r2SCAN+rVV10 run on ordered RbIn₀.₅Al₀.₅S₂ (C2) finished: net magnetic moment μ = 0.0 Bohr magnetons per atom
r2SCAN meta-GGA run on Fe1 Tc1 Ti2 (P4/mmm) finished: net magnetic moment μ = 0.2 Bohr magnetons per atom
r2SCAN meta-GGA run on B3 N1 Na1 (P3̄m1) finished: net magnetic moment μ = 0.0 Bohr magnetons per atom
r2SCAN meta-GGA run on Si1 Ta1 V2 (P4₂/mmc) finished: net magnetic moment μ = 0.0 Bohr magnetons per atom